First-principles data

Q: What does r²SCAN give for PbTaNbO6 in Cm?
A: The D_calc is 7.155 g/cm³, the mean nearest-neighbour (NN) spacing is 1.939 angstrom, the cell parameter a is 10.01 angstrom, the cell length b is 3.858 angstrom, the length of lattice vector c is 7.593 angstrom and the conventional unit cell angle β is 114.0 degrees.

Q: What does HSE give for monoclinic ordered Mg2PbSe2.5S0.5 in C2/m?
A: The D_calc is 5.691 g/cm³, the mean nearest-neighbour (NN) spacing is 2.772 angstrom, the cell parameter a is 21.11 angstrom, the cell length b is 3.980 angstrom, the length of lattice vector c is 6.895 angstrom and the conventional unit cell angle β is 109.0 degrees.

Q: What does r²SCAN+rVV10 give for monoclinic HCoO2 in P2_1?
A: The D_calc is 4.890 g/cm³, the mean nearest-neighbour (NN) spacing is 1.448 angstrom, the cell parameter a is 2.830 angstrom, the cell length b is 3.760 angstrom, the length of lattice vector c is 6.037 angstrom and the conventional unit cell angle β is 103.5 degrees.
In the lab, HCoO2 (heterogenite, R-3m) shows a density of 4.931 g/cm³ (calculated from X-ray cell).

Task: estimate the r²SCAN result for tetragonal beryllium magnesium zinc sulfide (BeMgZn2S4) in P-42m.
Answer: D_calc 3.210 g/cm³, mean nearest-neighbour (NN) spacing 2.232 angstrom, cell parameter a 5.361 angstrom, length of lattice vector c 5.261 angstrom, average distance d_avg from Zn to the 4 nearest atoms 2.341 angstrom and average distance d_avg from Mg to the 4 nearest atoms 2.409 angstrom

Q: What does r²SCAN give for monoclinic V-Ga compound V5Ga in P2/m?
A: The D_calc is 6.699 g/cm³, the mean nearest-neighbour (NN) spacing is 2.525 angstrom and the average distance d_avg from Ga to the 14 nearest atoms is 2.784 angstrom.

Task: estimate the HSE result for cubic silver tetracyanoborate in P-43m.
Answer: D_calc 1.913 g/cm³, mean nearest-neighbour (NN) spacing 1.306 angstrom, cell parameter a 5.783 angstrom and ⟨d⟩ from the Ag site to its 4 NNs 2.274 angstrom
When it is measured, the density is 1.964 g/cm³ (cubic, X-ray density) and a = 5.732 Å (cubic).

Q: What does GGA-PBEsol give for rhombohedral ordered AlP0.5Sb0.5 in R-3m?
A: The D_calc is 4.439 g/cm³, the mean nearest-neighbour (NN) spacing is 2.613 angstrom, the cell parameter a is 3.673 angstrom, the length of lattice vector c is 19.86 angstrom and the ⟨d⟩ from the Al site to its 3 NNs is 2.527 angstrom.

Q: What does r²SCAN give for orthorhombic vanadium chromium boride (VCr3B2) in Fmm2?
A: The D_calc is 6.641 g/cm³, the mean nearest-neighbour (NN) spacing is 2.180 angstrom, the cell parameter a is 4.292 angstrom, the cell length b is 7.320 angstrom, the length of lattice vector c is 7.276 angstrom and the average distance d_avg from Cr to the 15 nearest atoms is 2.537 angstrom.

Q: What does r²SCAN give for rhombohedral Sc2Bi3Sb3S12 in R3?
A: The D_calc is 4.603 g/cm³, the mean nearest-neighbour (NN) spacing is 2.531 angstrom, the cell parameter a is 12.04 angstrom, the length of lattice vector c is 12.64 angstrom, the average distance d_avg from Bi to the 6 nearest atoms is 2.870 angstrom and the average distance d_avg from Sb to the 6 nearest atoms is 2.857 angstrom.

Q: What does r²SCAN give for orthorhombic stannic selenide in Pbcn?
A: The D_calc is 5.771 g/cm³, the mean nearest-neighbour (NN) spacing is 2.674 angstrom, the cell parameter a is 6.225 angstrom, the cell length b is 7.634 angstrom, the length of lattice vector c is 6.700 angstrom and the ⟨d⟩ from the Se site to its 3 NNs is 2.728 angstrom.
In experiments on SnSe2 (trigonal, P-3m1), the density is 6.01 g/cm³.

Task: estimate the r²SCAN result for rhombohedral zinc hafnium oxide (ZnHfO3) in R-3.
Answer: D_calc 8.406 g/cm³, mean nearest-neighbour (NN) spacing 2.032 angstrom, cell parameter a 5.334 angstrom, length of lattice vector c 14.04 angstrom and average distance d_avg from Hf to the 6 nearest atoms 2.094 angstrom

Task: estimate the GGA-PBEsol result for orthorhombic ordered Sc0.5Al0.5N in Cmmm.
Answer: D_calc 4.189 g/cm³, mean nearest-neighbour (NN) spacing 2.054 angstrom, cell parameter a 4.353 angstrom, cell length b 12.61 angstrom, length of lattice vector c 4.330 angstrom and ⟨d⟩ from the Al site to its 6 NNs 2.125 angstrom

Q: What does r²SCAN give for tetragonal Ca-Cu-Zn compound CaCu4Zn2 in I4/mmm?
A: The D_calc is 6.912 g/cm³, the mean nearest-neighbour (NN) spacing is 2.504 angstrom, the cell parameter a is 6.405 angstrom, the length of lattice vector c is 4.979 angstrom and the ⟨d⟩ from the Cu site to its 11 NNs is 2.702 angstrom.

Q: What does r²SCAN give for cubic Sc-Zr-Ru-Zn compound ScZrRuZn in F-43m?
A: The D_calc is 7.137 g/cm³, the mean nearest-neighbour (NN) spacing is 2.838 angstrom, the cell parameter a is 6.555 angstrom and the ⟨d⟩ from the Zn site to its 8 NNs is 2.838 angstrom.

Task: estimate the r²SCAN result for triclinic ordered ZnSi0.25Ge0.75N2 in P1.
Answer: D_calc 5.810 g/cm³, mean nearest-neighbour (NN) spacing 1.863 angstrom, cell parameter a 5.145 angstrom, cell length b 5.392 angstrom, length of lattice vector c 6.383 angstrom and average distance d_avg from Si to the 4 nearest atoms 1.755 angstrom

Task: estimate the r²SCAN result for tetragonal strontium digallide in I4_1/amd.
Answer: D_calc 5.003 g/cm³, mean nearest-neighbour (NN) spacing 2.824 angstrom, cell parameter a 4.436 angstrom, length of lattice vector c 15.32 angstrom and ⟨d⟩ from the Ga site to its 3 NNs 2.557 angstrom